Computed values

single S adatom on the Rh(111) surface
functional: transition-state theory on r²SCAN+rVV10 with PBEsol's prefactor
remark: this method missed its lab check on barriers; the slab's magnetism may be an artefact
per-path rate constant for hopping in the lowest-barrier direction at 25 °C: 20000 s⁻¹
per-path rate constant for hopping in the lowest-barrier direction at 100 °C: 1e+06 s⁻¹
per-path rate constant for hopping in the lowest-barrier direction at 250 °C: 8.8e+07 s⁻¹
per-path rate constant for hopping in the lowest-barrier direction at 400 °C: 1.1e+09 s⁻¹

a single Cr adatom on Au(100)
functional: transition-state theory on PBEsol with r²SCAN+rVV10's prefactor
remark: the same calculation in r2SCAN+rVV10 missed its lab check on barriers
per-path rate constant for hopping in the lowest-barrier direction at 25 °C: 0.15 s⁻¹
per-path rate constant for hopping in the lowest-barrier direction at 100 °C: 77 s⁻¹
per-path rate constant for hopping in the lowest-barrier direction at 250 °C: 91000 s⁻¹
per-path rate constant for hopping in the lowest-barrier direction at 400 °C: 4.6e+06 s⁻¹

a single Mo adatom on Ag(111) under 1.5% of biaxial compression
functional: transition-state theory on r²SCAN+rVV10
remark: not checked against measurements; only a scale, as the barrier is under 3 kT
per-path rate constant for hopping in the lowest-barrier direction at 25 °C: 3.5e+11 s⁻¹
per-path rate constant for hopping in the lowest-barrier direction at 100 °C: 4.4e+11 s⁻¹
per-path rate constant for hopping in the lowest-barrier direction at 250 °C: 5.8e+11 s⁻¹
per-path rate constant for hopping in the lowest-barrier direction at 400 °C: 6.7e+11 s⁻¹

individual Cu adatom on Pt(111) in the presence of 0.25 ML of coadsorbed S
functional: transition-state theory on RPBE with r²SCAN+rVV10's prefactor
remark: not checked against measurements; the added element's arrangement is assumed
per-path rate constant for hopping in the lowest-barrier direction at 25 °C: 2.3e+08 s⁻¹
per-path rate constant for hopping in the lowest-barrier direction at 100 °C: 1.5e+09 s⁻¹
per-path rate constant for hopping in the lowest-barrier direction at 250 °C: 1.3e+10 s⁻¹
per-path rate constant for hopping in the lowest-barrier direction at 400 °C: 4.2e+10 s⁻¹

S₁ on bare wurtzite ZnO(10-10)
functional: transition-state theory on rev-vdW-DF2 with r²SCAN+rVV10's prefactor
remark: the same calculation in r2SCAN+rVV10 missed its lab check on barriers; assumes that the spin changes freely along the path
per-path rate constant for hopping in the lowest-barrier direction at 25 °C: 4.9e-09 s⁻¹
per-path rate constant for hopping in the lowest-barrier direction at 100 °C: 0.00010 s⁻¹
per-path rate constant for hopping in the lowest-barrier direction at 250 °C: 8.6 s⁻¹
per-path rate constant for hopping in the lowest-barrier direction at 400 °C: 4700 s⁻¹

a single V adatom on Ni(100)
functional: transition-state theory on r²SCAN+rVV10 with RPBE's prefactor
remark: this method missed its lab check on barriers; functionals disagree on its spin
per-path rate constant for hopping in the lowest-barrier direction at 25 °C: 1800 s⁻¹
per-path rate constant for hopping in the lowest-barrier direction at 100 °C: 140000 s⁻¹
per-path rate constant for hopping in the lowest-barrier direction at 250 °C: 1.8e+07 s⁻¹
per-path rate constant for hopping in the lowest-barrier direction at 400 °C: 2.8e+08 s⁻¹

a single B adatom on Mo(211)
functional: transition-state theory on r²SCAN+rVV10
remark: this method missed its lab check on barriers; the slab's magnetism may be an artefact
per-path rate constant for hopping in the lowest-barrier direction at 25 °C: 0.018 s⁻¹
per-path rate constant for hopping in the lowest-barrier direction at 100 °C: 16 s⁻¹
per-path rate constant for hopping in the lowest-barrier direction at 250 °C: 38000 s⁻¹
per-path rate constant for hopping in the lowest-barrier direction at 400 °C: 2.8e+06 s⁻¹

atomic Ga on a single PtS2 sheet (1T polytype, isolated adatom)
functional: transition-state theory on rev-vdW-DF2 with r²SCAN+rVV10's prefactor
remark: the same calculation in r2SCAN+rVV10 missed its lab check on barriers; only a scale, as the barrier is under 3 kT
per-path rate constant for hopping in the lowest-barrier direction at 250 °C: 1.1e+11 s⁻¹
per-path rate constant for hopping in the lowest-barrier direction at 400 °C: 2.1e+11 s⁻¹

a single Ag adatom on Ru(10-10)
functional: transition-state theory on r²SCAN+rVV10 with PBEsol's prefactor
remark: this method missed its lab check on barriers; the slab's magnetism may be an artefact
per-path rate constant for hopping in the lowest-barrier direction at 25 °C: 1.6e+10 s⁻¹
per-path rate constant for hopping in the lowest-barrier direction at 100 °C: 4.7e+10 s⁻¹
per-path rate constant for hopping in the lowest-barrier direction at 250 °C: 1.6e+11 s⁻¹

single Sb adatom on the Ta(110) surface
functional: transition-state theory on PBEsol with r²SCAN+rVV10's prefactor
remark: the same calculation in r2SCAN+rVV10 missed its lab check on barriers
per-path rate constant for hopping in the lowest-barrier direction at 25 °C: 24000 s⁻¹
per-path rate constant for hopping in the lowest-barrier direction at 100 °C: 930000 s⁻¹
per-path rate constant for hopping in the lowest-barrier direction at 250 °C: 6e+07 s⁻¹
per-path rate constant for hopping in the lowest-barrier direction at 400 °C: 6e+08 s⁻¹

Ag/Ir(111) (single adatom, 3% biaxial compression)
functional: transition-state theory on PBEsol with r²SCAN+rVV10's prefactor
remark: not checked against measurements; only a scale, as the barrier is under 3 kT
per-path rate constant for hopping in the lowest-barrier direction at 250 °C: 1.4e+11 s⁻¹
per-path rate constant for hopping in the lowest-barrier direction at 400 °C: 2.3e+11 s⁻¹

single Ir adatom on the diamond(111)–H surface at full termination, one H per top C site
functional: transition-state theory on rev-vdW-DF2
remark: the same calculation in r2SCAN+rVV10 missed its lab check on barriers; it has partly or wholly broken a bond of the surface; the prefactor is assumed, and may be tenfold off
per-path rate constant for hopping in the lowest-barrier direction at 25 °C: 4.6e-07 s⁻¹
per-path rate constant for hopping in the lowest-barrier direction at 100 °C: 0.0040 s⁻¹
per-path rate constant for hopping in the lowest-barrier direction at 250 °C: 140 s⁻¹
per-path rate constant for hopping in the lowest-barrier direction at 400 °C: 47000 s⁻¹

single B adatom on clean TiC(100)
functional: transition-state theory on rev-vdW-DF2 with r²SCAN+rVV10's prefactor
remark: the same calculation in r2SCAN+rVV10 missed its lab check on barriers
per-path rate constant for hopping in the lowest-barrier direction at 25 °C: 8e-11 s⁻¹
per-path rate constant for hopping in the lowest-barrier direction at 100 °C: 4.2e-06 s⁻¹
per-path rate constant for hopping in the lowest-barrier direction at 250 °C: 1.1 s⁻¹
per-path rate constant for hopping in the lowest-barrier direction at 400 °C: 1100 s⁻¹

adsorbed Mg monomer on fully Cl-capped Si(111) (one Cl per topmost Si)
functional: transition-state theory on HSE06//r²SCAN+rVV10 with r²SCAN+rVV10's prefactor
remark: the same calculation in r2SCAN+rVV10 missed its lab check on barriers; the adatom is metastable, as it's lower once it enters or rearranges the surface; the program warned about an electronic state
per-path rate constant for hopping in the lowest-barrier direction at 25 °C: 6.9e+06 s⁻¹
per-path rate constant for hopping in the lowest-barrier direction at 100 °C: 1.1e+08 s⁻¹
per-path rate constant for hopping in the lowest-barrier direction at 250 °C: 2.4e+09 s⁻¹
per-path rate constant for hopping in the lowest-barrier direction at 400 °C: 1.4e+10 s⁻¹

single Ag adatom on clean TaC(100)
functional: transition-state theory on RPBE with r²SCAN+rVV10's prefactor
remark: the same calculation in r2SCAN+rVV10 missed its lab check on barriers; only a scale, as the barrier is under 3 kT
per-path rate constant for hopping in the lowest-barrier direction at 25 °C: 1.8e+11 s⁻¹
per-path rate constant for hopping in the lowest-barrier direction at 100 °C: 2.4e+11 s⁻¹
per-path rate constant for hopping in the lowest-barrier direction at 250 °C: 3.1e+11 s⁻¹
per-path rate constant for hopping in the lowest-barrier direction at 400 °C: 3.7e+11 s⁻¹

isolated Sn adatom on clean β-Si3N4(0001)
functional: transition-state theory on rev-vdW-DF2 with r²SCAN+rVV10's prefactor
remark: the same calculation in r2SCAN+rVV10 missed its lab check on barriers; the surface is metastable, as it has a lower form
per-path rate constant for hopping in the lowest-barrier direction at 25 °C: 0.045 s⁻¹
per-path rate constant for hopping in the lowest-barrier direction at 100 °C: 26 s⁻¹
per-path rate constant for hopping in the lowest-barrier direction at 250 °C: 36000 s⁻¹
per-path rate constant for hopping in the lowest-barrier direction at 400 °C: 2e+06 s⁻¹

single Pb adatom on the W(110) surface
functional: transition-state theory on r²SCAN+rVV10
remark: this method missed its lab check on barriers
per-path rate constant for hopping in the lowest-barrier direction at 25 °C: 3.5e+06 s⁻¹
per-path rate constant for hopping in the lowest-barrier direction at 100 °C: 4.7e+07 s⁻¹
per-path rate constant for hopping in the lowest-barrier direction at 250 °C: 8.7e+08 s⁻¹
per-path rate constant for hopping in the lowest-barrier direction at 400 °C: 4.4e+09 s⁻¹

a single Ge adatom on monolayer 1T-ZrS2
functional: transition-state theory on r²SCAN+rVV10
remark: this method missed its lab check on barriers; may depend on the cell and k-mesh
per-path rate constant for hopping in the lowest-barrier direction at 25 °C: 3200 s⁻¹
per-path rate constant for hopping in the lowest-barrier direction at 100 °C: 210000 s⁻¹
per-path rate constant for hopping in the lowest-barrier direction at 250 °C: 2.4e+07 s⁻¹
per-path rate constant for hopping in the lowest-barrier direction at 400 °C: 3.4e+08 s⁻¹

single W adatom on clean NiAl(110)
functional: transition-state theory on RPBE with r²SCAN+rVV10's prefactor
remark: the same calculation in r2SCAN+rVV10 missed its lab check on barriers
per-path rate constant for hopping in the lowest-barrier direction at 25 °C: 0.0017 s⁻¹
per-path rate constant for hopping in the lowest-barrier direction at 100 °C: 2.1 s⁻¹
per-path rate constant for hopping in the lowest-barrier direction at 250 °C: 7300 s⁻¹
per-path rate constant for hopping in the lowest-barrier direction at 400 °C: 670000 s⁻¹

single Mn adatom on the Fe(100) surface
functional: transition-state theory on RPBE
remark: the same calculation in r2SCAN+rVV10 missed its lab check on barriers; functionals disagree on its spin; only a scale, as the barrier is under 3 kT
per-path rate constant for hopping in the lowest-barrier direction at 250 °C: 1e+11 s⁻¹
per-path rate constant for hopping in the lowest-barrier direction at 400 °C: 2e+11 s⁻¹

single Na adatom on clean AlN(10-10)
functional: transition-state theory on PBEsol with r²SCAN+rVV10's prefactor
remark: the same calculation in r2SCAN+rVV10 missed its lab check on barriers; only a scale, as the barrier is under 3 kT
per-path rate constant for hopping in the lowest-barrier direction at 25 °C: 1.9e+11 s⁻¹
per-path rate constant for hopping in the lowest-barrier direction at 100 °C: 3.2e+11 s⁻¹
per-path rate constant for hopping in the lowest-barrier direction at 250 °C: 5.6e+11 s⁻¹
per-path rate constant for hopping in the lowest-barrier direction at 400 °C: 7.6e+11 s⁻¹

single Co adatom on 1 ML pseudomorphic Rh/Cu(111)
functional: transition-state theory on PBEsol
remark: not checked against measurements; the added element's arrangement is assumed
per-path rate constant for hopping in the lowest-barrier direction at 25 °C: 4.4e+09 s⁻¹
per-path rate constant for hopping in the lowest-barrier direction at 100 °C: 1.7e+10 s⁻¹
per-path rate constant for hopping in the lowest-barrier direction at 250 °C: 8e+10 s⁻¹

isolated Au adatom on single-layer WS2
functional: transition-state theory on HSE06//r²SCAN+rVV10
remark: the same calculation in r2SCAN+rVV10 missed its lab check on barriers; the prefactor is assumed, and may be tenfold off; only a scale, as the barrier is under 3 kT
per-path rate constant for hopping in the lowest-barrier direction at 100 °C: 5.9e+11 s⁻¹
per-path rate constant for hopping in the lowest-barrier direction at 250 °C: 1.7e+12 s⁻¹
per-path rate constant for hopping in the lowest-barrier direction at 400 °C: 3.4e+12 s⁻¹

single Ir adatom on the Pd(111) surface
functional: transition-state theory on RPBE with PBEsol's prefactor
remark: the same calculation in r2SCAN+rVV10 missed its lab check on barriers; the slab's magnetism may be an artefact
per-path rate constant for hopping in the lowest-barrier direction at 25 °C: 3.3e+10 s⁻¹
per-path rate constant for hopping in the lowest-barrier direction at 100 °C: 7.7e+10 s⁻¹

single F adatom on the Zn(0001) surface
functional: transition-state theory on RPBE with r²SCAN+rVV10's prefactor
remark: the same calculation in r2SCAN+rVV10 missed its lab check on barriers; only a scale, as the barrier is under 3 kT
per-path rate constant for hopping in the lowest-barrier direction at 100 °C: 2.3e+11 s⁻¹
per-path rate constant for hopping in the lowest-barrier direction at 250 °C: 5.1e+11 s⁻¹
per-path rate constant for hopping in the lowest-barrier direction at 400 °C: 8e+11 s⁻¹

single Co adatom on the Mg(0001) surface
functional: transition-state theory on r²SCAN+rVV10
remark: this method missed its lab check on barriers; the search for paths was incomplete; only a scale, as the barrier is under 3 kT
per-path rate constant for hopping in the lowest-barrier direction at 25 °C: 2.9e+11 s⁻¹
per-path rate constant for hopping in the lowest-barrier direction at 100 °C: 4.4e+11 s⁻¹
per-path rate constant for hopping in the lowest-barrier direction at 250 °C: 7.1e+11 s⁻¹
per-path rate constant for hopping in the lowest-barrier direction at 400 °C: 9.2e+11 s⁻¹

isolated Sn adatom on single-layer MoSe2
functional: transition-state theory on r²SCAN+rVV10
remark: this method missed its lab check on barriers
per-path rate constant for hopping in the lowest-barrier direction at 25 °C: 1.2e+08 s⁻¹
per-path rate constant for hopping in the lowest-barrier direction at 100 °C: 5.7e+08 s⁻¹
per-path rate constant for hopping in the lowest-barrier direction at 250 °C: 3.2e+09 s⁻¹
per-path rate constant for hopping in the lowest-barrier direction at 400 °C: 8.2e+09 s⁻¹